Computed values

Formula & Space group & System & Method & Remark & Result \\
\hline
SnLaMg2Ge & - & thin film exposing the (100) face, ≈9 Å thick, Mg → Al substitution at the outermost Mg sites & HISS & - & density of electronic states g(E) within roughly 0.2 eV on either side of the Fermi level 0.415 states/eV per atom \\
AgIn5Sb & I4mm & (100) surface, 6.6 Å film & DFT-LDA & doubtful: the cells may differ in a second way, such as a distortion that only some of them made, so their differences needn't come from the stated change & density of electronic states g(E) within roughly 0.2 eV on either side of the Fermi level 0.332 states/eV per atom \\
InBiCu2Se4 & #121 & Ti_Bi center, 1 out of 4 & DD-r2SCANH & doubtful: the step to a band edge, which was taken from another method's bands, may not hold here & theoretical largest energy gap near the Fermi level 1.094 eV; theoretical HOMO-LUMO energy gap ΔEHL 1.094 eV \\
Zn3Zr2Sc & #123 & - & GGA-PBEsol & - & density of electronic states g(E) within roughly 0.4 eV on either side of the Fermi level 0.757 states/eV per atom \\
Pd2LaSb2 & #129 & - & r2SCAN meta-GGA & - & atomic volume 23.0 Å³/atom \\
CaGa3Al & I4mm & (100) surface, 8.6 Å film & LDA+SOC & - & WF 4.15 eV \\
ordered CdSn0.5Ge0.5P2 & #82 & (100) surface plane, thickness t = 8.7 Å & PET-MAD-S 1.6 (machine-learned potential) & - & surface energy γ 0.83 J m-2 \\
Chevrel-phase BiMo6Se8 & - & neutral V_Se center (3-fold site), 30-atom simulation cell & r2SCAN meta-GGA & - & average displacement of first-nearest-neighbor atoms away from the defect site -0.015 angstrom; largest host-atom relaxation distance 0.106 angstrom \\
Cu2Ac2O5 & #12 & - & GGA-PBEsol & - & softest optical mode frequency at q = 0 (negative if unstable) 72.99 cm^-1 \\
Ti7CuAl6 & P2/m & neutral O interstitial, 28-atom cell, from the pure elements & HSE06 hybrid DFT & doubtful: it includes the strain energy of another functional's geometry & E_form -3.47 eV \\
AlCr6P & #200 & Cl_P center, 1 out of 4 & MS-PBEl & - & density of electronic states g(E) within roughly 0.4 eV on either side of the Fermi level 0.743 states/eV per atom \\
Bi3In3Se8 & #166 & Pb_Bi center, 1 out of 6 & r2SCAN+SOC & - & density of electronic states g(E) within roughly 0.4 eV on either side of the Fermi level 0.245 states/eV per atom \\
Ag2CuPd6V3 & #65 & - & LDA (VWN) & - & density of electronic states g(E) within roughly 0.4 eV on either side of the Fermi level 0.883 states/eV per atom \\
VYSe4 & #88 & - & vdW-DF & - & formation energy per atom -1.04 eV/atom \\
HfSbSe4 & #12 & atomically thin sheet, 2-layer & HSE06+D3(BJ) & doubtful & WF 5.77 eV \\
IrTi2Si2 & #12 & (010) surface plane, thickness t = 7.7 Å & r2SCAN+SOC & - & density of electronic states g(E) within roughly 0.2 eV on either side of the Fermi level 0.787 states/eV per atom \\
ordered Mg0.5Cd0.5I2 & #10 & - & TASK & - & me* 0.48 mₑ \\
Ni2Co5Fe & #139 & (100) surface plane, thickness t = 6.9 Å & WC & - & WF 4.29 eV \\
ordered Hf0.25Zr0.25Ti0.5Se2 & #12 & atomically thin sheet, layer count 1 & r2SCAN+D3(BJ) & - & cleavage energy Ecl 0.39 J m-2 \\
Pt9RuMg2 & #123 & Ag_Pt center (site 3 of 4), 1 out of 18 & OFR2 & doubtful: it includes the strain energy of another functional's geometry & energy of substitution 0.62 eV \\
ordered Mg0.4Cd0.2Zn0.4S & #119 & (100) surface plane, thickness t = 7.8 Å & r2SCAN+D3(BJ)-ATM & - & theoretical Eg (direct) 2.864 eV \\
CrCa2N3 & #2 & Mg_Ca center (site 1 of 2), 1 out of 12 & MS-B86bl & - & theoretical largest energy gap near the Fermi level 1.092 eV; theoretical HOMO-LUMO energy gap ΔEHL 1.092 eV \\
ordered Mg0.25Hg0.25Zn0.5Te & #156 & neutral V_Zn center (site 1 of 2), supercell size: 32 atoms, reference: pure elements & HSE06 hybrid DFT & doubtful: it includes the strain energy of another functional's geometry & E_form 3.08 eV \\
CaMg5Sc4 & P4/mmm & neutral Sc vacancy (next to 8 Mg and 6 Sc), 40-atom cell, from the pure elements & r2SCAN meta-GGA & - & E_form 1.69 eV \\